ensemble Monte Carlo (on r2SCAN's valleys corrected by HSE06) gives TiNa$_2$Rb$_2$O$_4$ (I$\bar{4}$2m) a mean velocity of electrons over their first 50 nm at 100 kV/cm and 600 K of 0.10 10⁷ cm/s and a drift velocity of electrons at 100 kV/cm and 600 K of 0.10 10⁷ cm/s.